Calculated properties

Q: What does transition-state theory on optB88-vdW//r2SCAN+rVV10 give for the reaction iPrOH → C3H7O* + H* (by C-H scission, on the surface's metal atoms; iPrOH = isopropanol) on bare TiN(100) (1.16 nm² cell, gas at 10 Pa) (remark: r2SCAN+rVV10 missed its lab check on sticking probabilities; its electronic state is in doubt; with estimated vibrations)?
A: The Arrhenius activation energy for reaction from the adsorbed state (250 °C) is 1.67 eV and the log10 of the first-order rate constant for reaction of the adsorbed species, in s⁻¹, at 250 °C is -3.3.

Q: What does transition-state theory on r2SCAN+rVV10 give for the reaction OH* + OctSH → C8H17S* + H2O (OctSH = 1-octanethiol) on methylated a-SiO$_2$ representing SiOCH, with surface densities of 2.8 nm⁻² for Si-CH$_3$ and 1.4 nm⁻² for OH (2.90 nm² surface unit cell, gas-phase pressure of 10 Pa) (remark: this method missed its lab check on sticking probabilities; one patch of a glass that a learned potential made; the slab may have a lower form)?
A: The Arrhenius activation energy for reaction from the adsorbed state (250 °C) is 1.51 eV, the log10 of the prefactor of the reaction from the adsorbed state in s⁻¹ at 250 °C is 11.2, the log10 of the first-order rate constant for reaction of the adsorbed species, in s⁻¹, at 250 °C is -3.4, the log10 of the back-reaction rate constant in s⁻¹ at 250 °C is 5.5 and the log10 γ (γ = reaction probability per collision) at 250 °C is -14.7.

Task: estimate the transition-state theory on r2SCAN+rVV10 result for the reaction [C4H10O3Si]H* + RuO4 → [C4H10O3Si]ORuO2(OH)* at a full inhibitor layer of butyltrihydroxysilane (bound by Si(nBu)(OH)3 + NH2* → SiC4H11O3* + NH3; 3.4 per nm²), less one molecule per cell, on a-Si$_3$N$_4$ with 4.3 NH$_2$/nm² and 4.3 NH/nm² (1.16 nm² surface unit cell, gas-phase pressure of 10 Pa) (remark: not checked against measurements; its edge-sharing tetrahedra may be unusually reactive; one patch of a glass that a learned potential made; the reference layer relaxed to a lower form; the slab has a lower form; with estimated vibrations).
Answer: Arrhenius activation energy for reaction from the adsorbed state (250 °C) 1.20 eV, log10 of the prefactor of the reaction from the adsorbed state in s⁻¹ at 250 °C 12.6, log10 of the first-order rate constant for reaction of the adsorbed species, in s⁻¹, at 250 °C 1.1, log10 of the back-reaction rate constant in s⁻¹ at 250 °C -2.2 and log10 γ (γ = reaction probability per collision) at 250 °C -7.4

Q: What does transition-state theory on optB88-vdW//r2SCAN+rVV10 give for the reaction C5H7O2* + H2O → Hacac + OH* at a full inhibitor layer of acetylacetone (enol) (bound by Hacac + OH* → C5H7O2* + H2O; 2.0 per nm²) on amorphous TiO$_2$ with 4.1×10¹⁴ OH/cm² (1.46 nm² surface unit cell, gas-phase pressure of 10 Pa) (remark: r2SCAN+rVV10 missed its lab check on layers' densities and losses; one patch of a glass that a learned potential made)?
A: The Arrhenius activation energy for reaction from the adsorbed state (250 °C) is 0.68 eV, the log10 of the first-order rate constant for reaction of the adsorbed species, in s⁻¹, at 250 °C is 5.6, the log10 of the back-reaction rate constant in s⁻¹ at 250 °C is 11.8, the Arrhenius activation energy for desorption of the gaseous product at 250 °C is 0.83 eV, the log10 k in s⁻¹ for the product desorption step at 250 °C is 10.4 and the log10 γ (γ = reaction probability per collision) at 250 °C is -5.8.

Q: What does transition-state theory on r2SCAN+rVV10 give for the reaction O-H* + SiH3Me → O-SiH2Me* + H2 (SiH3Me = methylsilane) on amorphous Si2N2O with 1.7 NH2, 3.4 OH and 3.4 NH per nm² (1.18 nm² cell, gas at 10 Pa) (remark: this method missed its lab check on sticking probabilities; its edge-sharing tetrahedra may be unusually reactive; one patch of a glass that a learned potential made; the slab has a lower form)?
A: The Arrhenius activation energy for reaction from the adsorbed state (250 °C) is 1.25 eV, the log10 of the prefactor of the reaction from the adsorbed state in s⁻¹ at 250 °C is 11.4, the log10 of the first-order rate constant for reaction of the adsorbed species, in s⁻¹, at 250 °C is -0.7, the log10 of the back-reaction rate constant in s⁻¹ at 250 °C is -7.6 and the log10 γ (γ = reaction probability per collision) at 250 °C is -13.0.

Task: estimate the transition-state theory on ωB97M-V//r2SCAN+rVV10 result for the reaction O-H* + Ru(EtCp)2 → O-Ru(EtCp)* + EtCpH (Ru(EtCp)2 = bis(ethylcyclopentadienyl)ruthenium) on amorphous Al$_2$O$_3$ with 7.2×10¹⁴ OH/cm² (1.11 nm² surface unit cell, gas-phase pressure of 10 Pa) (remark: r2SCAN+rVV10 missed its lab check on sticking probabilities; includes a surface proton's move; one patch of a glass that a learned potential made; the slab has a lower form).
Answer: Arrhenius activation energy for reaction from the adsorbed state (250 °C) 2.22 eV and log10 of the first-order rate constant for reaction of the adsorbed species, in s⁻¹, at 250 °C -10.0

Q: What does transition-state theory on r2SCAN+rVV10 give for the reaction MoCl5 → MoCl5* (between the inhibitors) at a full inhibitor layer of ethanol (bound by EtOH → C2H5O* + ½ H2; 5.7 per nm²) on bare (0001) face of ruthenium (1.57 nm² surface unit cell, gas-phase pressure of 10 Pa) (remark: not checked against measurements; from a constrained structure, not a true saddle; the adsorbed precursor is ionized, so this holds only at about one per cell; the inhibitors move aside, over an unknown barrier; the top may be a constrained point on the way into the layer; with estimated vibrations)?
A: The Arrhenius activation energy for reaction from the adsorbed state (400 °C) is 0.28 eV, the log10 of the prefactor of the reaction from the adsorbed state in s⁻¹ at 400 °C is 12.2 and the log10 of the first-order rate constant for reaction of the adsorbed species, in s⁻¹, at 400 °C is 10.1.

Q: What does transition-state theory on optB88-vdW//r2SCAN+rVV10 give for the reaction O-H* + Ru(tmm)(CO)3 → O-Ru(CO)3(tmm·H)* (Ru(tmm)(CO)3 = tricarbonyl(trimethylenemethane)ruthenium) at a full inhibitor layer of 3-hexyne (bound by hexyne + H* → C6H11*; 3.0 per nm²) on hydroxylated monoclinic ZrO$_2$($\bar{1}$11) with 4.5 bridging OH nm⁻² (1.33 nm² surface unit cell, gas-phase pressure of 10 Pa) (remark: not checked against measurements; a higher saddle may lie on the way; with estimated vibrations)?
A: The Arrhenius activation energy for reaction from the adsorbed state (250 °C) is 3.47 eV, the log10 of the first-order rate constant for reaction of the adsorbed species, in s⁻¹, at 250 °C is -20.2, the log10 of the back-reaction rate constant in s⁻¹ at 250 °C is 6.1 and the lg(r$_f$ / s⁻¹) per site, reverse reaction excluded, T = 250 °C is -28.7.

Task: estimate the transition-state theory on r2SCAN+rVV10 result for the reaction Ru(tmm)(CO)3 → C7H5O3Ru* + H* (by C-H scission; Ru(tmm)(CO)3 = tricarbonyl(trimethylenemethane)ruthenium) at a full inhibitor layer of (dimethylamino)trimethylsilane (bound by SiMe3(NMe2) → SiC5H14N* + ½ H2; 2.0 per nm²) on bare (110) face of tungsten (1.48 nm² surface unit cell, gas-phase pressure of 10 Pa) (remark: not checked against measurements; with estimated vibrations).
Answer: Arrhenius activation energy for reaction from the adsorbed state (250 °C) 0.55 eV, log10 of the prefactor of the reaction from the adsorbed state in s⁻¹ at 250 °C 10.3, log10 of the first-order rate constant for reaction of the adsorbed species, in s⁻¹, at 250 °C 5.1, log10 of the back-reaction rate constant in s⁻¹ at 250 °C 5.4 and log10 γ (γ = reaction probability per collision) at 250 °C -9.8

Task: estimate the transition-state theory on rev-vdW-DF2//r2SCAN+rVV10 result for the reaction O-H* + MoO2Cl2 → O-MoO2Cl* + HCl on amorphous MoO$_3$ with 4.1 OH/nm² (model of the native oxide on Mo) (1.46 nm² surface unit cell, gas-phase pressure of 10 Pa) (remark: this method missed its lab check on sticking probabilities; an upper limit; from a constrained structure, not a true saddle; one patch of a glass that a learned potential made; with estimated vibrations).
Answer: Arrhenius activation energy for reaction from the adsorbed state (250 °C) 0.92 eV, log10 of the first-order rate constant for reaction of the adsorbed species, in s⁻¹, at 250 °C 4.3 and log10 γ (γ = reaction probability per collision) at 250 °C -7.1

Task: estimate the transition-state theory on r2SCAN+rVV10 result for the reaction SiH3Me → SiH2Me* + H* (opening one of the surface's Si-Ge bonds; SiH3Me = methylsilane) on Si$_{0.5}$Ge$_{0.5}$(100)-(2×1) with the dangling bond of each dimer atom saturated by one H (1.22 nm² surface unit cell, gas-phase pressure of 10 Pa) (remark: this method missed its lab check on sticking probabilities; one random arrangement of the alloy; with estimated vibrations).
Answer: Arrhenius activation energy for reaction from the adsorbed state (250 °C) 1.97 eV, log10 of the prefactor of the reaction from the adsorbed state in s⁻¹ at 250 °C 12.9, log10 of the first-order rate constant for reaction of the adsorbed species, in s⁻¹, at 250 °C -6.1, log10 of the back-reaction rate constant in s⁻¹ at 250 °C -6.7 and log10 γ (γ = reaction probability per collision) at 250 °C -19.6

Task: estimate the transition-state theory on rev-vdW-DF2//r2SCAN+rVV10 result for the reaction N-H* + Si(nPr)(OMe)3 → N-Si(nPr)(OMe)2* + MeOH (Si(nPr)(OMe)3 = trimethoxy(propyl)silane) on NH$_2$/NH$_3$-terminated AlN(0001), with NH$_2$ on 3/4 and NH$_3$ on 1/4 of the topmost Al atoms (1.00 nm² surface unit cell, gas-phase pressure of 10 Pa) (remark: this method missed its lab check on sticking probabilities; a higher saddle may lie on the way; the polar slab has an unscreened field).
Answer: Arrhenius activation energy for reaction from the adsorbed state (250 °C) 1.62 eV, log10 of the first-order rate constant for reaction of the adsorbed species, in s⁻¹, at 250 °C -6.0, log10 of the back-reaction rate constant in s⁻¹ at 250 °C 7.0 and log10 γ (γ = reaction probability per collision) at 250 °C -18.3

Task: estimate the transition-state theory on rev-vdW-DF2//r2SCAN+rVV10 result for the reaction SnCl4 → SnCl3* + Cl* (opening one of the surface's Si-Si bonds) on Si(100) (2×1) reconstructed surface with every dimer atom capped by one Cl (1.18 nm² surface unit cell, gas-phase pressure of 10 Pa) (remark: this method missed its lab check on sticking probabilities; a lower path may exist; its electronic state is in doubt).
Answer: Arrhenius activation energy for reaction from the adsorbed state (250 °C) 2.04 eV, log10 of the first-order rate constant for reaction of the adsorbed species, in s⁻¹, at 250 °C -6.9, log10 of the back-reaction rate constant in s⁻¹ at 250 °C 7.6 and lg(r$_f$ / s⁻¹) per site, reverse reaction excluded, T = 250 °C -17.1

Q: What does transition-state theory on r2SCAN+rVV10 give for the reaction Ru(EtCp)2 → C14H17Ru* + H* (by C-H scission; Ru(EtCp)2 = bis(ethylcyclopentadienyl)ruthenium) at a full inhibitor layer of 3-hexyne (bound by hexyne → C6H9* + ½ H2; 3.3 per nm²), less one molecule per cell, on bare Mo(110) (1.54 nm² cell, gas at 10 Pa) (remark: not checked against measurements; with estimated vibrations)?
A: The Arrhenius activation energy for reaction from the adsorbed state (250 °C) is 0.38 eV, the log10 of the prefactor of the reaction from the adsorbed state in s⁻¹ at 250 °C is 12.9, the log10 of the first-order rate constant for reaction of the adsorbed species, in s⁻¹, at 250 °C is 9.3, the log10 of the back-reaction rate constant in s⁻¹ at 250 °C is 2.1 and the log10 γ (γ = reaction probability per collision) at 250 °C is -3.1.

Task: estimate the transition-state theory on ωB97M-V//r2SCAN+rVV10 result for the reaction Ge-H* + Ge2H6 → Ge-GeH2(GeH3)* + H2 on Ge(100) (2×1) reconstructed surface with every dimer atom capped by one H (1.28 nm² surface unit cell, gas-phase pressure of 10 Pa) (remark: r2SCAN+rVV10 missed its lab check on sticking probabilities; a lower path may exist).
Answer: Arrhenius activation energy for reaction from the adsorbed state (250 °C) 2.18 eV, log10 of the first-order rate constant for reaction of the adsorbed species, in s⁻¹, at 250 °C -8.7, log10 of the back-reaction rate constant in s⁻¹ at 250 °C -13.6 and log10 γ (γ = reaction probability per collision) at 250 °C -20.6

Q: What does transition-state theory on rev-vdW-DF2//r2SCAN+rVV10 give for the reaction Hacac → acac* + H* (by O-H scission; Hacac = acetylacetone (enol)) on bare TiSi$_2$(001) in the C54 phase (1.57 nm² surface unit cell, gas-phase pressure of 10 Pa) (remark: this method missed its lab check on sticking probabilities; its electronic state is in doubt; other bonds change too; the slab has a lower form)?
A: The Arrhenius activation energy for reaction from the adsorbed state (250 °C) is 0.69 eV, the log10 of the first-order rate constant for reaction of the adsorbed species, in s⁻¹, at 250 °C is 5.4, the log10 of the back-reaction rate constant in s⁻¹ at 250 °C is 0.1 and the log10 γ (γ = reaction probability per collision) at 250 °C is 0.0.

Q: What does transition-state theory on HSE06-D3(BJ)//r2SCAN+rVV10 give for the reaction O-H* + HfCp2Cl2 → O-Hf(C5H5)2Cl* + HCl (HfCp2Cl2 = dichlorobis(cyclopentadienyl)hafnium) at a full inhibitor layer of (dimethylamino)trimethylsilane (bound by SiMe3(NMe2) + H* → SiC3H9* + C2H7N; 2.5 per nm²) on amorphous HfO$_2$ with 6.7×10¹⁴ OH/cm² (1.19 nm² surface unit cell, gas-phase pressure of 10 Pa) (remark: not checked against measurements; one patch of a glass that a learned potential made; with estimated vibrations)?
A: The Arrhenius activation energy for reaction from the adsorbed state (250 °C) is 1.87 eV, the log10 of the first-order rate constant for reaction of the adsorbed species, in s⁻¹, at 250 °C is -4.6 and the log10 γ (γ = reaction probability per collision) at 250 °C is -18.6.

Task: estimate the transition-state theory on optB88-vdW//r2SCAN+rVV10 result for the reaction O-H* + HfCpCl3 → O-Hf(C5H5)Cl2* + HCl (HfCpCl3 = trichloro(cyclopentadienyl)hafnium) on amorphous WO3 with 4.1 OH per nm² (a model of tungsten's native oxide) (1.46 nm² cell, gas at 10 Pa) (remark: r2SCAN+rVV10 missed its lab check on sticking probabilities; a lower path may exist; one patch of a glass that a learned potential made).
Answer: Arrhenius activation energy for reaction from the adsorbed state (250 °C) 0.55 eV, log10 of the first-order rate constant for reaction of the adsorbed species, in s⁻¹, at 250 °C 6.2, log10 of the back-reaction rate constant in s⁻¹ at 250 °C 11.0 and log10 γ (γ = reaction probability per collision) at 250 °C -0.7

Task: estimate the transition-state theory on rev-vdW-DF2//r2SCAN+rVV10 result for the reaction MeSH → SMe* + H* (by S-H scission; MeSH = methanethiol) on bare (111) face of copper (0.88 nm² surface unit cell, gas-phase pressure of 10 Pa) (remark: this method missed its lab check on sticking probabilities).
Answer: Arrhenius activation energy for reaction from the adsorbed state (250 °C) 0.36 eV, log10 of the first-order rate constant for reaction of the adsorbed species, in s⁻¹, at 250 °C 9.6, log10 of the back-reaction rate constant in s⁻¹ at 250 °C 4.6 and log10 γ (γ = reaction probability per collision) at 250 °C -0.8